First-principles data

CdNiCl4 (space group No. 12) (under uniaxial strain of -1.2% in the [010] direction) was studied in rVV10, where its volume per atom equals 22.4 Å3/atom.